DFT results

Calculations on V₂Ni₃Ga [Cmmm] with DFT-r2SCAN yield a log moment slope with log volume of 1.81 and a hydrostatic bulk modulus of 181 GPa.